First-principles data

Within r²SCAN+rVV10, polar orthorhombic HfO2 whose cation sites are 12.5% Al and 6.25% Ce, with 3.12% of the O sites vacant to compensate (stress-free, one quasi-random Hf26Al4Ce2O62 cell, single domain, axis 1 the long one and 3 along the polarization as counted from fluorite) (remark: not checked against measurements; uncertain, as one strain is very soft) is found to have a piezoelectric strain coefficient d33 of -7.2 pm/V, a piezoelectric strain coefficient d31 of -0.8 pm/V, a piezoelectric strain coefficient d32 of -2.7 pm/V, a piezoelectric strain coefficient d15 of -0.2 pm/V and a piezoelectric strain coefficient d24 of 11.0 pm/V.
An O atom (neighbours In at 2.05 Å (which has 5 O), In at 2.06 Å (4 O), In at 2.17 Å (5 O); 3.0 Å from the defect) at an O vacancy (charge +2; the missing O was bonded to 2 In, 1 Ga and 1 Zn; nearest metals In at 2.4 Å, In at 2.5 Å, Zn at 2.5 Å, Ga at 2.9 Å and Ga at 3.4 Å) in amorphous InGaZnO4 (cooled at 3 K/ps) was studied in r2SCAN meta-GGA (remark: not checked against measurements; a learned potential made the glass; without the cell's charged background, about 0.2 eV higher per unit of positive charge; with the core hole its sign may differ), where its initial-state O 1s core-level shift (CLS) from the mean O binding energy in the defect-free film equals 0.27 eV and its initial-state O 1s core-level shift (CLS) from the same atom's binding energy in the pristine structure equals 0.68 eV.
A Pt substitutional on Al (PtAl) in gallium aluminum nitride (GaAl7N8) [Cm] (an ordered alloy, on the 2a site with 4 N neighbours at a mean 1.90 Å) was studied in r2SCAN meta-GGA, where its QTAIM charge of the Pt atom with the defect in the -3 charge state equals -0.63 e.
two H at a single O vacancy site in amorphous In Zn oxide with In and Zn in the atomic ratio 1:3 (mean over sites, Fermi level at the conduction band minimum, against ½O2 and ½H2) was studied in HSE06 (relaxed in HSE06) (remark: a learned potential made the glass; not checked against measurements), where its defect formation energy E^f[X^q] for q = +2 equals 2.16 eV and its defect formation energy E^f[X^q] for q = 0 equals 3.72 eV.
Within HSE06 hybrid DFT, interstitial Au in 4H-SiC [P63mc] (remark: a lower state may be missing; spin-orbit coupling matters here, and is left out; less sure for a partly filled d or f shell; the host's gap may be too narrow; this method missed its lab check) is found to have a transition level (+/-) above Ev of 2.28 eV and a transition level (+/-) below Ec of 0.86 eV.
Within B3LYP-D4/C-PCM with no outer waters, aqueous [In(NH3)2(OH)(H2O)3]²⁺ (distorted octahedral, singlet) is found to have a highest normal-mode frequency (harmonic) of 3813 cm-1.
Within RPBE-D3//r²SCAN+rVV10, 3-hexyne adsorbed on bare Cu2O(111) (coverage 0.81 per nm², intact) (remark: the surface is metastable, as it has a lower form; a bond of the surface opens) is found to have an adsorbate binding energy Eb (more negative = stronger binding) of -1.61 eV.
Within r2SCAN meta-GGA, C at the coincidence interface of Ru(0001) with N-terminated wurtzite AlN(000-1) (one solute atom per 0.76 nm², matched at 4:3 surface cells, rotated by 30°, AlN strained by 0.5% and 0.5%) (remark: not checked against measurements; an idealized interface, with no sites tried inside the AlN) is found to have an energy change on moving the solute from an interstitial site in bulk Ru to the most stable segregation site of -0.72 eV.
the reaction WCl6(gas) + 10 SiH3Cl(gas) ⟶ WSi2(solid) + 8 SiCl2(gas) + 15 H2(gas) was studied in RPBE//rev-vdW-DF2 (remark: this method missed its lab check, putting depositions too far uphill), where its reaction energy without zero-point or thermal corrections equals 5.99 eV, its Gibbs free energy of reaction at 200 °C and 1 bar partial pressure of each gas equals -2.12 eV, its Gibbs free energy of reaction at 300 °C and 1 bar partial pressure of each gas equals -3.63 eV and its Gibbs free energy of reaction at 400 °C and 1 bar partial pressure of each gas equals -5.15 eV.
Within harmonic transition-state theory on optB88-vdW//rev-vdW-DF2, the reaction TiCp(NH)* → TiCpN* + H* on N/Ti-terminated TiN(100) (remark: the same calculation in rev-vdW-DF2 missed its lab check on barriers; the barrier may be too low, as DFT didn't follow the whole path) is found to have a log₁₀ of the forward rate constant kf (s⁻¹) at 200 °C of 2.3, a log₁₀ of the forward rate constant kf (s⁻¹) at 300 °C of 4.1, a log₁₀ of the forward rate constant kf (s⁻¹) at 400 °C of 5.4 and a common logarithm of the rate constant of the back reaction in s⁻¹ per site, at 300 °C and unit coverages of 11.4.
The reaction RuCp2 → C10H9Ru* + H* (by C-H scission; RuCp2 = bis(cyclopentadienyl)ruthenium) at a full inhibitor layer of butylphosphonic acid (bound by BuPO3H2 → PC4H10O3* + ½ H2; 5.4 per nm²), less one molecule per cell, on clean (111) facet of Cu (1.48 nm² cell) was studied in rev-vdW-DF2//r²SCAN+rVV10 (remark: not checked against measurements; a higher saddle may lie on the way; an unconfirmed saddle; the inhibitors move aside, over an unknown barrier; the reference layer relaxed to a lower form), where its TS energy relative to separated reactants equals 3.58 eV, its Ea from the adsorbed state equals 4.00 eV and its ΔETS, inhibited minus uninhibited surface, each at its best site equals 3.11 eV.
Within DFT-LDA, Pca2₁ HfO2 with 6.25% La on cation sites, compensated by vacancies on 1.56% of O sites ((001) film at -2% biaxial strain, one quasi-random Hf30La2O63 cell, single domain, axis 1 the long one and 3 along the polarization as counted from fluorite) (remark: not checked against measurements) is found to have a 33 component of the piezoelectric stress tensor e of -1.08 C/m2, a 31 component of the piezoelectric stress tensor e of -0.76 C/m2, a 32 component of the piezoelectric stress tensor e of -1.49 C/m2, a 15 component of the piezoelectric stress tensor e of 0.01 C/m2 and a 24 component of the piezoelectric stress tensor e of 0.80 C/m2.
The reaction Si-N + HF → Si-F + H-N of one molecule with one Si-N bond in amorphous SiN:H containing 20 at.% hydrogen (modeled as Si44N62H26) (mean over 3 typical bonds) was studied in r²SCAN+rVV10 (remark: barely checked against measurements; the glass is a bond-switching model; probably about 0.2 eV too low, to judge by coupled cluster on molecules; many such bonds gave no path; at some sites the attacked bond doesn't fully break; at some sites a higher saddle may lie on the way), where its reaction barrier measured from the free molecule and the empty glass equals 0.71 eV and its energy barrier relative to the most stable pre-reaction complex at the bond equals 1.00 eV.
Within ωB97X-D3(BJ), the insertion reaction SiF4 + SiH2 → SiH2FSiF3 in the gas phase is found to have a d(Si–F) of the broken bond in the product of 3.22 Å, a Si-F Mayer BO (cleaved bond, product) of 0.00, a Si-Si distance (new bond in the product) of 2.33 Å, a Si-Si Mayer bond order (new bond in the product) of 0.92, a d(Si–F) of the new bond in the product of 1.61 Å and a Mayer bond order of the product's new silicon–fluorine bond of 1.08.
Within scalar-relativistic MP2, a neutral H atom interacting with a neutral P atom in vacuum (lowest electronic state found, relative to the separate atoms) (remark: not checked against measurements) is found to have a pair interaction energy at an interatomic distance of 0.6 Å of 35.20 eV, a pair interaction energy at an interatomic distance of 0.7 Å of 19.80 eV, a pair interaction energy at an interatomic distance of 0.8 Å of 10.29 eV, a pair interaction energy at an interatomic distance of 0.9 Å of 4.474 eV, a pair interaction energy at an interatomic distance of 1 Å of 0.971 eV and a pair interaction energy at an interatomic distance of 1.1 Å of -1.074 eV.
Within rev-vdW-DF2, NHNH adsorbed on the nitrogen-terminated (10-11) face of epsilon-phase TaN is found to have a d_min(N–Ta), adsorbate N to surface Ta of 2.13 Å, a r(N–H) within the adsorbate of 1.02 Å and a length of the N–N bond in the adsorbed state of 1.45 Å.